{"compound": "Si: the Si(001) surface with 2 P and 4 H added, structure d15628", "method": "PBEsol", "energy referenced to the starting point [eV]": 0.44}